Calculated properties

dissociation of SiH2N(C(CH3)(NCH3))(CH3)* into Me-amd* and SiH2* on Ru(10-11), Me-amd: N,N'-dimethylacetamidinate by r2SCAN+rVV10//rev-vdW-DF2 (remark: not checked against measurements) → reaction energy at infinite separation of the adsorbed species -0.69 eV
In-doped wurtzite GaN with In on 16.7% of cation sites, (0001)-oriented film at 0% biaxial strain, single Ga40In8N48 special quasirandom structure, monodomain by LDA (remark: not checked against measurements) → elastic tensor component C11 334 GPa, elastic tensor component C12 134 GPa, elastic tensor component C13 102 GPa, elastic tensor component C33 369 GPa, elastic tensor component C44 86 GPa
rhombohedral MoS2, Zr-for-Mo substitution by HSE06 → E_ZPL (electron capture, initial charge -1) 0.79 eV, relaxation energy E_rel (electron capture, initial charge -1) 0.02 eV, luminescence band maximum for radiative capture of an electron by the defect with charge -1 0.77 eV, photoluminescence linewidth at room temperature for recombination of a conduction-band electron with the defect in charge state -1 0.08 eV
ferroelectric orthorhombic HfO2, Ru_i migration, path: the lowest for long-range travel along one line, charge +2 by PBEsol (remark: not checked against measurements) → E_mig 3.67 eV
amorphous 10:1:1 indium-gallium-zinc oxide, O atom (bonded to 3 In and 1 Zn; 2.90 Å from the defect) at interstitial H (charge +1; as a hydroxyl; nearest metals In at 2.5 Å, In at 2.6 Å, Zn at 2.8 Å, In at 3.1 Å and Ga at 3.3 Å) by r2SCAN (remark: such values missed their lab check; a learned potential made the glass) → ¹⁷O quadrupole coupling C_Q (eQV_zz/h) 2.43 MHz, asymmetry parameter η of the electric field gradient tensor 0.81
Ga2O3 in the amorphous state, Ga atom (with a share of the trapped electrons; neighbours O at 1.86, 1.90 and 1.98 Å; nearest metal Ga at 2.40 Å; 2.73 Å from the defect) at interstitial H (charge -1; as a hydroxyl; nearest metals Ga at 2.5 Å, Ga at 2.5 Å, Ga at 2.6 Å, Ga at 2.7 Å and Ga at 2.7 Å) by r2SCAN (remark: a learned potential made the glass; metals trap two of the electrons, and in HSE06 such forms are almost never as stable as charge +1; includes a lasting rearrangement of the glass) → change in atomic-sphere s occupancy Δn_s (same atom, with the defect minus without) 0.12
the gas-phase ligand exchange IrF6 + Al(C2H5)3 → Ir(C2H5)F5 + Al(C2H5)2F by transition-state theory with Eckart tunneling on PW6B95-D3(BJ)//ωB97X-D3(BJ) (remark: not checked against measurements; in ωB97M-V at 300 °C it's limited by collisions, so only an upper bound; overstated, as the saddle lies below the reactants; the pair may be trapped as a complex; strong spin-orbit coupling is left out) → common logarithm of the high-pressure limiting rate coefficient in cm³ molecule⁻¹ s⁻¹ at 100 °C -9.6, common logarithm of the high-pressure limiting rate coefficient in cm³ molecule⁻¹ s⁻¹ at 200 °C -9.6, common logarithm of the high-pressure limiting rate coefficient in cm³ molecule⁻¹ s⁻¹ at 300 °C -9.5, common logarithm of the high-pressure limiting rate coefficient in cm³ molecule⁻¹ s⁻¹ at 400 °C -9.5
C2H6/W(110), clean surface, associative (non-dissociative) adsorption at 0.88 nm⁻² by r2SCAN+rVV10 → sum of the net atomic Bader charges over the adsorbate -0.04 e, Δφ upon adsorption -0.45 eV
HfO2/SiO2/Si(001) stack with La doping in the dielectric, Si atom (bonded to 4 Si at 2.33 to 2.37 Å; 1.9 Å into the Si from the Si/SiO2 interface at the channel's lower face) in a stack by HSE06 (remark: one small model of the interface) → IAO-derived net atomic charge q(Si) in the ground state -0.11 e
polar orthorhombic Pca2₁ Hf0.5Zr0.5O2 with a proton bound to O at the 180° domain wall on (010), tetragonal pattern maintained, in-register polar layers, cation planes alternating along the c axis, defect charge +1, position (0.25, 0.75, 0.25) in nonpolar parent coordinates, O site with CN = 3, DW area per defect 53 Å² by HSE06 on r2SCAN+rVV10 geometries (remark: not checked against measurements; the proton changes its anion as the wall passes; uncorrected for its images' field, which can attract the wall) → magnitude of ΔE between the domains on either side of the wall 0.013 eV
gaseous RhCp, name: (cyclopentadienyl)rhodium by ωB97M-V without VV10//ωB97X-D3(BJ) → net dipole moment 1.66 D
amorphous Si3N4 with 4.3 NH2 and 4.3 NH per nm², (ethylcyclopentadienyl)(pyrrolyl)ruthenium adsorbed on a full inhibitor layer of acetylacetone (enol) (bound by Hacac + NH2* → C5H7O2* + NH3; 3.4 per nm²), less one molecule per cell,, 1.16 nm² cell, gas at 10 Pa by transition-state theory on r2SCAN+rVV10 (remark: not checked against measurements; one patch of a glass that a learned potential made; the slab has a lower form; with estimated vibrations) → log10 of the equilibrium fractional coverage by the intact molecule at 250 °C, ignoring reactions -6.5